Relaxed structures from a DFT study of SiH(CH3)3 adsorbed on Mo(110) precovered with 7.1 CH3 per nm²

They can include metastable forms and reference structures, such as a clean host or a free molecule. Learned potentials proposed many of the starting structures, and made any amorphous part.

A slab (C11H34Mo64Si), relaxed in rev-vdW-DF2 with the first 32 atoms held:
110
Lattice="10.9074 0 0 -3.6358 10.2836 0 0 0 27.5" pbc="T T F"
Mo 0 0 6
Mo 2.727 0 6
Mo 5.454 0 6
Mo 8.181 0 6
Mo -0.909 2.571 6
Mo 1.818 2.571 6
Mo 4.545 2.571 6
Mo 7.272 2.571 6
Mo -1.818 5.142 6
Mo 0.909 5.142 6
Mo 3.636 5.142 6
Mo 6.363 5.142 6
Mo -2.727 7.713 6
Mo 0 7.713 6
Mo 2.727 7.713 6
Mo 5.454 7.713 6
Mo 0.909 1.285 8.226
Mo 3.636 1.285 8.226
Mo 6.363 1.285 8.226
Mo 9.089 1.285 8.226
Mo 0 3.856 8.226
Mo 2.727 3.856 8.226
Mo 5.454 3.856 8.226
Mo 8.181 3.856 8.226
Mo -0.909 6.427 8.226
Mo 1.818 6.427 8.226
Mo 4.545 6.427 8.226
Mo 7.272 6.427 8.226
Mo -1.818 8.998 8.226
Mo 0.909 8.998 8.226
Mo 3.636 8.998 8.226
Mo 6.363 8.998 8.226
Mo 2.72 0.019 10.446
Mo 8.19 0.003 10.441
Mo 7.265 2.563 10.448
Mo 7.264 10.275 10.447
Mo 5.445 0.013 10.478
Mo 1.827 2.541 10.454
Mo -0.904 2.576 10.453
Mo 4.553 2.581 10.467
Mo 3.606 5.144 10.473
Mo 9.09 5.134 10.462
Mo 0.893 5.151 10.48
Mo 6.368 5.156 10.455
Mo -2.695 7.709 10.461
Mo 0.015 7.705 10.487
Mo 2.72 7.722 10.467
Mo 5.442 7.711 10.467
Mo 9.055 1.248 12.609
Mo 0.938 1.308 12.616
Mo 6.366 1.314 12.592
Mo -0.005 3.83 12.582
Mo 5.458 3.806 12.623
Mo 2.711 3.939 12.61
Mo 8.207 3.87 12.616
Mo 4.602 6.432 12.649
Mo 7.178 6.402 12.629
Mo -1.859 8.931 12.61
Mo 6.364 9.01 12.585
Mo 0.905 9.06 12.564
Mo -0.957 6.446 12.749
Mo 3.62 9 12.671
Mo 3.567 1.297 12.765
Mo 1.857 6.41 12.774
C 5.357 2.149 14.428
C -1.177 4.492 14.386
C 1.966 8.323 14.412
C 5.406 9.919 14.421
C 2.184 1.319 14.648
C 5.769 6.226 14.606
C -1.475 7.719 14.646
H 9.106 0.732 14.706
H 1.055 1.199 14.716
H 2.816 4.098 14.72
H 8.735 4.061 14.715
C 2.419 5.154 14.655
H -1.84 8.789 14.719
H 5.419 3.201 14.812
H -0.418 3.81 14.849
H 6.865 6.401 14.797
H 1.165 9.024 14.779
H 6.228 1.626 14.898
H 4.454 1.721 14.905
H -1.093 5.454 14.925
H 1.723 7.34 14.87
H 2.889 8.653 14.931
H 4.496 9.56 14.938
H 6.271 9.454 14.952
H 5.555 5.285 15.138
H 5.274 7.053 15.15
H 2.557 0.449 15.217
H 2.366 2.225 15.248
H 3.184 5.719 15.211
H -2.242 7.179 15.224
H -0.542 7.717 15.235
H 1.491 5.133 15.253
H 9.988 2.003 16.303
H 7.26 3.63 16.32
H 7.168 0.538 16.681
C 10.02 2.103 17.4
C 7.396 3.739 17.408
H -0.286 2.996 17.634
H 7.959 4.669 17.583
C 7.297 0.681 17.765
H -0.357 1.226 17.8
H 6.398 3.86 17.857
Si 8.287 2.243 18.119
H 6.295 0.734 18.216
H 4.164 10.07 18.163
H 8.4 2.409 19.605

A slab (C11H34Mo64Si), relaxed in rev-vdW-DF2 with the first 32 atoms held:
110
Lattice="10.9074 0 0 -3.6358 10.2836 0 0 0 27.5" pbc="T T F"
Mo 0 0 6
Mo 2.727 0 6
Mo 5.454 0 6
Mo 8.181 0 6
Mo -0.909 2.571 6
Mo 1.818 2.571 6
Mo 4.545 2.571 6
Mo 7.272 2.571 6
Mo -1.818 5.142 6
Mo 0.909 5.142 6
Mo 3.636 5.142 6
Mo 6.363 5.142 6
Mo -2.727 7.713 6
Mo 0 7.713 6
Mo 2.727 7.713 6
Mo 5.454 7.713 6
Mo 0.909 1.285 8.226
Mo 3.636 1.285 8.226
Mo 6.363 1.285 8.226
Mo 9.089 1.285 8.226
Mo 0 3.856 8.226
Mo 2.727 3.856 8.226
Mo 5.454 3.856 8.226
Mo 8.181 3.856 8.226
Mo -0.909 6.427 8.226
Mo 1.818 6.427 8.226
Mo 4.545 6.427 8.226
Mo 7.272 6.427 8.226
Mo -1.818 8.998 8.226
Mo 0.909 8.998 8.226
Mo 3.636 8.998 8.226
Mo 6.363 8.998 8.226
Mo 2.721 0.021 10.44
Mo 8.2 0.002 10.441
Mo 5.44 0.018 10.47
Mo 1.828 2.542 10.455
Mo -0.905 2.575 10.457
Mo 4.553 2.582 10.468
Mo 7.268 2.563 10.452
Mo 3.607 5.142 10.472
Mo 9.088 5.137 10.465
Mo 0.893 5.153 10.482
Mo 6.369 5.154 10.456
Mo -2.703 7.712 10.466
Mo 0.011 7.708 10.485
Mo 2.724 7.721 10.464
Mo 5.448 7.698 10.456
Mo 7.264 10.271 10.452
Mo 9.061 1.237 12.63
Mo 0.95 1.318 12.605
Mo 6.385 1.3 12.586
Mo -0.004 3.835 12.583
Mo 5.458 3.805 12.621
Mo 2.712 3.943 12.614
Mo 8.214 3.868 12.617
Mo 7.177 6.419 12.628
Mo -1.849 8.935 12.607
Mo 3.599 8.962 12.606
Mo 6.351 9.048 12.629
Mo 0.897 9.053 12.567
Mo 4.607 6.428 12.65
Mo 3.576 1.298 12.762
Mo 1.849 6.404 12.765
Mo -0.952 6.455 12.755
C 5.36 2.137 14.412
C -1.174 4.5 14.386
C 2.044 8.379 14.399
C 2.192 1.33 14.647
C 5.777 6.249 14.606
C -1.463 7.735 14.647
C 5.715 10.053 14.561
H 1.06 1.254 14.713
H 2.767 4.105 14.731
H 8.737 4.075 14.72
C 2.408 5.173 14.654
H -1.831 8.805 14.717
H 9.235 0.881 14.754
H 5.423 3.187 14.803
H 6.872 6.432 14.796
H 3.012 8.781 14.796
H 1.264 9.081 14.802
H 6.238 1.612 14.868
H 4.465 1.702 14.9
H -0.415 3.825 14.858
H -1.089 5.468 14.916
H 1.888 7.423 14.932
H 5.569 5.309 15.143
H 5.28 7.08 15.145
H 4.863 9.596 15.091
H 6.639 9.796 15.12
H 2.539 0.451 15.217
H 2.401 2.23 15.246
H 1.478 5.187 15.249
H 3.19 5.72 15.205
H -2.224 7.197 15.236
H -0.523 7.742 15.225
H 7.237 3.678 16.284
H 10.005 2.133 16.478
H 7.248 0.57 16.67
C 7.283 3.797 17.379
C 9.957 2.261 17.571
H 7.796 4.749 17.59
H 6.249 3.882 17.748
C 7.268 0.74 17.758
H -0.405 3.183 17.825
H -0.413 1.415 18.027
H 6.226 0.771 18.112
Si 8.174 2.339 18.166
H 4.122 10.155 18.222
H 8.175 2.522 19.654

A slab (C11H34Mo64Si), relaxed in rev-vdW-DF2 with the first 32 atoms held:
110
Lattice="10.9074 0 0 -3.6358 10.2836 0 0 0 27.5" pbc="T T F"
Mo 0 0 6
Mo 2.727 0 6
Mo 5.454 0 6
Mo 8.181 0 6
Mo -0.909 2.571 6
Mo 1.818 2.571 6
Mo 4.545 2.571 6
Mo 7.272 2.571 6
Mo -1.818 5.142 6
Mo 0.909 5.142 6
Mo 3.636 5.142 6
Mo 6.363 5.142 6
Mo -2.727 7.713 6
Mo 0 7.713 6
Mo 2.727 7.713 6
Mo 5.454 7.713 6
Mo 0.909 1.285 8.226
Mo 3.636 1.285 8.226
Mo 6.363 1.285 8.226
Mo 9.089 1.285 8.226
Mo 0 3.856 8.226
Mo 2.727 3.856 8.226
Mo 5.454 3.856 8.226
Mo 8.181 3.856 8.226
Mo -0.909 6.427 8.226
Mo 1.818 6.427 8.226
Mo 4.545 6.427 8.226
Mo 7.272 6.427 8.226
Mo -1.818 8.998 8.226
Mo 0.909 8.998 8.226
Mo 3.636 8.998 8.226
Mo 6.363 8.998 8.226
Mo 3.647 5.144 10.44
Mo 6.354 5.132 10.448
Mo 9.082 5.16 10.445
Mo 2.721 7.704 10.448
Mo 2.697 0.003 10.473
Mo 5.459 0.014 10.453
Mo 10.891 0.008 10.481
Mo -0.894 2.562 10.489
Mo 1.812 2.58 10.469
Mo 4.534 2.569 10.468
Mo 7.302 2.568 10.462
Mo 0.899 5.154 10.477
Mo 0.007 7.723 10.466
Mo 5.46 7.718 10.453
Mo 8.189 7.683 10.455
Mo 4.545 10.276 10.462
Mo 6.269 1.262 12.628
Mo 8.14 3.789 12.61
Mo -0.006 3.92 12.564
Mo 5.451 3.873 12.592
Mo 4.512 6.389 12.61
Mo 1.825 6.452 12.586
Mo 7.301 6.451 12.614
Mo 0.912 8.947 12.619
Mo 3.661 9.011 12.614
Mo 6.351 8.973 12.588
Mo -1.836 9.081 12.609
Mo 3.695 1.288 12.65
Mo 9.043 1.305 12.749
Mo 2.71 3.855 12.667
Mo 0.947 1.266 12.774
Mo -0.979 6.439 12.766
C 1.07 3.176 14.398
C 4.523 4.808 14.442
C 0.811 7.295 14.411
C 5.172 9.607 14.404
C 4.865 1.079 14.609
C 8.531 2.574 14.646
C 1.509 0.01 14.655
H 8.168 3.644 14.72
H 4.609 5.905 14.722
H 7.415 6.346 14.715
C 8.545 6.461 14.651
H -1.73 9.236 14.719
H 4.167 9.191 14.722
H 5.96 1.263 14.796
H 0.272 3.878 14.771
H 0.89 8.339 14.811
H 8.895 0.29 14.933
H 0.832 2.196 14.864
H 1.996 3.513 14.909
H 1.675 6.746 14.864
H -0.096 6.867 14.887
H 5.915 8.919 14.883
H 5.388 4.331 14.962
H 3.611 4.468 14.967
H 4.657 0.134 15.138
H 2.276 0.574 15.21
H 4.365 1.902 15.154
H 7.765 2.035 15.226
H 9.466 2.571 15.231
H 8.915 5.59 15.22
H -2.177 7.367 15.25
H -3.054 10.273 15.253
H 2.974 8.071 16.499
H 1.986 5.176 16.65
H 4.336 7.063 17.038
C 3.359 7.472 17.338
H 0.071 7.418 17.42
Si 2.159 6.105 17.818
H 3.527 8.155 18.186
C 0.48 6.829 18.255
H -0.247 6.038 18.495
H 3.817 4.652 18.988
H 0.555 7.494 19.13
C 2.851 5.109 19.253
H 2.167 4.299 19.545
H 3.014 5.748 20.136

A slab (C11H34Mo64Si), relaxed in rev-vdW-DF2 with the first 32 atoms held:
110
Lattice="10.9074 0 0 -3.6358 10.2836 0 0 0 27.5" pbc="T T F"
Mo 0 0 6
Mo 2.727 0 6
Mo 5.454 0 6
Mo 8.181 0 6
Mo -0.909 2.571 6
Mo 1.818 2.571 6
Mo 4.545 2.571 6
Mo 7.272 2.571 6
Mo -1.818 5.142 6
Mo 0.909 5.142 6
Mo 3.636 5.142 6
Mo 6.363 5.142 6
Mo -2.727 7.713 6
Mo 0 7.713 6
Mo 2.727 7.713 6
Mo 5.454 7.713 6
Mo 0.909 1.285 8.226
Mo 3.636 1.285 8.226
Mo 6.363 1.285 8.226
Mo 9.089 1.285 8.226
Mo 0 3.856 8.226
Mo 2.727 3.856 8.226
Mo 5.454 3.856 8.226
Mo 8.181 3.856 8.226
Mo -0.909 6.427 8.226
Mo 1.818 6.427 8.226
Mo 4.545 6.427 8.226
Mo 7.272 6.427 8.226
Mo -1.818 8.998 8.226
Mo 0.909 8.998 8.226
Mo 3.636 8.998 8.226
Mo 6.363 8.998 8.226
Mo 2.747 0.002 10.441
Mo 8.175 0.021 10.441
Mo 10.893 0.018 10.469
Mo 7.282 2.542 10.454
Mo -0.9 2.582 10.468
Mo 1.815 2.563 10.451
Mo 4.549 2.575 10.457
Mo 3.635 5.137 10.465
Mo 9.062 5.142 10.472
Mo 0.916 5.154 10.457
Mo 6.347 5.153 10.482
Mo -2.73 7.721 10.463
Mo -0.005 7.699 10.456
Mo 2.75 7.713 10.467
Mo 5.464 7.708 10.485
Mo 1.811 10.271 10.453
Mo 3.608 1.239 12.632
Mo 0.93 1.298 12.584
Mo 6.406 1.319 12.604
Mo 0.008 3.805 12.623
Mo 5.449 3.835 12.583
Mo 2.76 3.868 12.615
Mo 8.168 3.943 12.613
Mo -0.848 6.429 12.646
Mo 1.724 6.422 12.628
Mo 3.606 8.935 12.608
Mo -1.855 8.961 12.604
Mo 0.894 9.053 12.635
Mo 6.351 9.052 12.566
Mo 9.031 1.299 12.761
Mo 7.303 6.405 12.765
Mo 4.502 6.454 12.755
C -0.08 2.128 14.421
C 4.276 4.49 14.387
C 7.501 8.381 14.399
C 7.648 1.331 14.648
C 0.318 6.238 14.597
C 3.991 7.732 14.647
C 0.27 10.08 14.572
H 6.517 1.256 14.714
H 3.272 4.082 14.718
H 8.223 4.106 14.73
C 7.86 5.173 14.654
H 3.623 8.802 14.716
H 3.847 0.909 14.775
H 0.009 3.181 14.8
H 1.41 6.432 14.795
H -2.437 8.785 14.79
H 6.721 9.083 14.802
H 0.788 1.588 14.88
H 9.923 1.716 14.909
H 5.022 3.806 14.866
H 4.365 5.458 14.915
H 7.348 7.425 14.933
H 0.119 5.293 15.129
H -0.191 7.059 15.139
H -0.593 9.652 15.108
H 1.193 9.778 15.111
H 7.996 0.451 15.217
H 7.861 2.232 15.245
H 6.93 5.185 15.248
H 8.64 5.721 15.207
H 3.233 7.192 15.236
H 4.932 7.739 15.223
H 2.463 2.344 16.292
H 2.413 5.315 16.899
H -0.221 3.734 17.105
H 3.951 2.691 17.2
C 2.855 2.619 17.284
Si 2.105 4.233 17.892
H 2.624 1.793 17.974
C 0.238 4.067 18.049
H -0.227 5.025 18.327
H -0.024 3.328 18.823
C 2.857 4.718 19.546
H 3.947 4.843 19.464
H 2.437 5.666 19.913
H 2.664 3.947 20.308
